Simulation summary

When N at the O position (N_O) in CaTe2O5 (No. 14) (4e site (0.2, 0.52, 0.85)) is calculated with r²SCAN with HSE06 band edges, the (+3/+2) thermodynamic transition level above the valence band edge is 0.38 eV, the (+3/+2) thermodynamic transition level below the conduction band edge is 4.34 eV, the (+2/+1) thermodynamic transition level above the valence band edge is 1.12 eV, the (+2/+1) thermodynamic transition level below the conduction band edge is 3.59 eV, the (+1/0) thermodynamic transition level above the valence band edge is 1.34 eV and the (+1/0) thermodynamic transition level below the conduction band edge is 3.37 eV. We ran r²SCAN with HSE06 band edges on Li at the Mg position (Li_Mg) in ordered Mg0.25Cd0.75O (No. 215) (defect formation energy minimized over growth conditions) (remark: further charges may be stable) and found that its energy of defect formation with the Fermi level at the gap centre is 1.52 eV. We ran r²SCAN+rVV10 with HSE06 band edges on N at the S position (N_S) in RbNaS (No. 129) and found that its number of unpaired electrons per defect of charge +2 is 1, its number of unpaired electrons per defect of charge +1 is 2, its number of unpaired electrons per defect of charge 0 is 1 and its number of unpaired electrons per defect of charge -1 is 0.00. We ran r²SCAN on a neutral Zn vacancy (V_Zn) in BaZn2Sn2 (No. 129) (2a position, fractional coordinates 0.75, 0.25, 0, zinc-rich environment) and found that its formation enthalpy is 0.67 eV. When the Ca–Sr exchange defect in SrCaGe (No. 62) (charge: 0) is calculated with r²SCAN, the formation energy of a close antisite pair is 0.38 eV. When the Al–Ti exchange defect in Ti2AlC (No. 166) (charge: 0) is calculated with r²SCAN, the formation energy of a close antisite pair is 2.42 eV. We ran r²SCAN on the (130) surface of BaBiO2Cl (No. 63) (BiO2Cl-terminated, with Ba beneath, from the bulk band edges) and found that its ionization potential (IP) is 5.13 eV. We ran r²SCAN+rVV10 with HSE06 band edges on a Ga antisite on the Sr site (Ga_Sr) in Sr2GaSiP (No. 11) (2e site (0.18, 0.25, 0.4)) and found that its (+1/0) thermodynamic transition level above the valence band edge is 0.43 eV and its (+1/0) thermodynamic transition level below the conduction band edge is 0.01 eV.